Calculated properties

Within DFT-PBEsol, a neutral Vac_Co center in IrCoCu2Al6 intermetallic [P3m1, No. 156] (periodic cell with 40 atoms) is found to have a density of states within about 0.4 eV of the Fermi level of 0.274 states/eV per atom.
A neutral Pt_Ca center in CaPt4Al6 intermetallic [P-6m2, No. 187] (periodic cell with 66 atoms) was studied in DFT-PBEsol, where its density of states within about 0.4 eV of the Fermi level equals 0.391 states/eV per atom.
Os3Pd4 [C2/m] was studied in DFT (r2SCAN), where its density of states within about 0.4 eV of the Fermi level equals 0.953 states/eV per atom.
Within BEEF-vdW, Sr2Pt3ZnGe4 [C222] is found to have a density of states within about 0.4 eV of the Fermi level of 0.425 states/eV per atom.
A neutral Vac_Pt center (5-fold site) in La2Pt3InSi4 (lanthanum platinum indium silicide) [P-4m2, No. 115] (periodic cell with 30 atoms) was studied in SOGGA, where its density of states within about 0.4 eV of the Fermi level equals 0.363 states/eV per atom.
Within MS-B86bl, a Nb_Ta center in HfTaSe (hafnium tantalum selenide) [P4/nmm, No. 129] (1 of 8 replaced) is found to have a density of states within about 0.4 eV of the Fermi level of 0.558 states/eV per atom.
A neutral Vac_Zn center in BaCaZn2Ga2 intermetallic [P-3m1, No. 164] (periodic cell with 24 atoms) was studied in r2SCAN-L, where its density of states within about 0.4 eV of the Fermi level equals 0.541 states/eV per atom.
Within DFT (LDA), Nb2Sn2S7Se [P3m1] is found to have a density of states within about 0.4 eV of the Fermi level of 0.341 states/eV per atom.